With r²SCAN, we obtain for an Ir substitutional on Ta (Ir$_\text{Ta}$) in orthorhombic N$_{5}$Ta$_{3}$ (8f position, CN = 6 (N), average neighbour distance 2.09 Å) (remark: the spin is unsure) a local moment on the Ir atom (charge +5, in its PAW sphere) of 0.45 μB, a local moment on the Ir atom (charge +4, in its PAW sphere) of 0.90 μB, a local moment on the Ir atom (charge +3, in its PAW sphere) of 0.50 μB and a local moment on the Ir atom (charge -1, in its PAW sphere) of 0.57 μB.
Calculations on Mg on Zr's site in monoclinic ZrO2 (P21/c) (net spin 0 μB at charge 0 and 1 μB at charge -1) with HISS (remark: a lower electronic state was found; one charge is never the lowest (negative U); one vibration describes it poorly; such values missed their lab check) yield a Huang Rhys factor (charge 0, from the geometry of charge -1) of 37, an effective phonon energy (charge 0, along the 0/-1 configuration coordinate) of 100 meV and an effective phonon energy (charge -1, along the 0/-1 configuration coordinate) of 39 meV.
With PBEsol on HSE06 geometries, we obtain for Al on Hf's site next to Ti on Hf's site in monoclinic HfO2 (P21/c) (charge 0, spin 1/2, about C1 symmetry, nucleus: O with 1 Ti at 1.89 Å and 2 Hf at 2.12 to 2.21 Å, 2.65 Å from the atom with the most spin) (remark: a lower, rearranged state exists) an isotropic ¹⁷O hyperfine coupling a of -6.65 MHz, an axial ¹⁷O hyperfine coupling b (A∥ = a + 2b) of -10.8 MHz and a net spin on the atom (in its Voronoi cell) of 0.069 electrons.
Calculations on the (1 1 -2 11) surface of Ti (P63/mmc) (unreconstructed, vicinal to (0001)) with LDA on rescaled PBEsol geometries (remark: not checked against measurements) yield a surface energy of 2.36 J/m².
With HSE06-D3(BJ)//r2SCAN+rVV10 with a ωB97M-V cluster correction, we obtain for the etch step Cl2(g) → Cl (held as an anion, near the surface but with no covalent bond to it) + Cl (on the site's own Si and its neighbour Si), with the surface's Si-Si (the named bond) parted (the first reaction of Cl2 near the Si-Si dimer bond of (*Si)2(*SiCl)SiCl; biaxially strained by -2%) on (2×1)-reconstructed Si(100) surface with each dimer atom capped by a single Cl (1.14 nm² slab model) (remark: r2SCAN+rVV10 missed its lab check on barriers; another bond may react more easily) an activation barrier (from the adsorbed state) of 1.12 eV, a transition-state energy (relative to the separated reactants) of 0.96 eV, a reverse barrier of 0.66 eV and an overall barrier (largest rise from any state to a later one) of 1.12 eV.
With harmonic transition-state theory on rev-vdW-DF2, we obtain for the reaction cyclo[CCHCHCHCH]* → CHCHCHCHC* on Si/Ti-terminated C54-TiSi2(131) (axes a < b < c) (remark: this method missed its lab check on barriers) a log10 of the forward rate constant in s⁻¹ (200 °C) of -3.7, a log10 of the forward rate constant in s⁻¹ (300 °C) of -0.7, a log10 of the forward rate constant in s⁻¹ (400 °C) of 1.5 and a log10 of the backward rate constant in s⁻¹ (300 °C) of 3.1.
With LDA, we obtain for Ca/Zr co-doped SrTiO$_{3}$ perovskite (6 Ca replacing Sr and 6 Zr replacing Ti per 8 f.u.) (single SQS, zero stress, space group P1, pseudocubic axes with a ≤ b ≤ c) (remark: not checked against measurements; the perovskite cell's tilts and polarity may come from its cation order; omits the quantum motion that keeps real SrTiO3 non-polar; includes local shifts around the defects) a mean polar displacement of Ti along a of 0.045 Å, a mean polar displacement of Ti along b of 0.032 Å and a mean polar displacement of Ti along c of 0.125 Å.
Calculations on HI on Mo(321) with 5.4 preadsorbed I atoms per nm² (lateral cell area: 1.11 nm²) with RPBE//rev-vdW-DF2 (remark: the same calculation in rev-vdW-DF2 missed its lab check on clean surfaces) yield an adsorption energy (negative if bound) of 0.16 eV.
Calculations on a single Sn adatom at a B step (with a triangular microfacet) of Ru(0001) with transition-state theory on r2SCAN+rVV10 with PBEsol's prefactor (remark: this method missed its lab check on barriers; the program warned about an electronic state; the slab's magnetism may be an artefact; the prefactor is assumed, and may be tenfold off) yield a rate per path of descending the step by exchange (25 °C) of 3.2 s⁻¹, a rate per path of descending the step by exchange (100 °C) of 700 s⁻¹, a rate per path of descending the step by exchange (250 °C) of 330000 s⁻¹ and a rate per path of descending the step by exchange (400 °C) of 9.9e+06 s⁻¹.
Calculations on aqueous [MoOF(OH)$_{3}$(H$_{2}$O)]⁻ + H⁺ + e⁻ → [MoF(OH)$_{4}$(H$_{2}$O)]⁻ with PBE0-D3(BJ)/SMD//B3LYP-D4 with 12 explicit outer waters (remark: the method's mean absolute error on like measurements is 0.19 V) yield a standard reduction potential vs SHE of -0.35 V.
Calculations on a single NbOI$_{2}$-type layer of TaOClBr placed with Cl at the top and Br at the bottom (relaxed from a polar initial structure) with PBEsol with spin-orbit coupling (remark: not checked against measurements; it has no polar well) yield a valence band maximum relative to the vacuum above (at 0.50 of the way from X to S) of -5.710 eV and a conduction band minimum relative to the vacuum above (at Y) of -4.898 eV.
With HSE06 ΔSCF on r2SCAN+rVV10 geometries, we obtain for an O atom (in O2; bonded to O; accepting an H bond from N) of reacted O3 (split into H2NO (with NH2 from the slab, with no bond to the surface) and O2 (on Si)) on SiO$_{2}$(101) (α-cristobalite, 4.9 NH$_{2}$ nm⁻²) (at a coverage of 0.61/nm²) (remark: not checked against measurements; one of several forms of this termination; the surface is metastable, as it has a lower form; other products may be lower; less sure, as electrons probably drifted into a level that the hole pulls down) a core-level O 1s binding-energy shift (relative to O bonded to 2 O in gaseous O3) of -10.85 eV.